[transition-state theory on RPBE//r2SCAN+rVV10] (112̄0) face of 4H-SiC terminated by hydrogen, reaction Al(CH3)3(g) + H* → Al(CH3)2* + CH4(g) (exchange with a surface group; the two bonds swap partners) at a surface Si atom, 1.07 nm² cell (remark: not checked against measurements): lg(r/s⁻¹) per vacant site for reaction from the gas phase at 1100 °C and 1 Torr = -6.3, lg(r/s⁻¹) per vacant site for reaction from the gas phase at 1350 °C and 1 Torr = -5.1, lg(r/s⁻¹) per vacant site for reaction from the gas phase at 1600 °C and 1 Torr = -4.1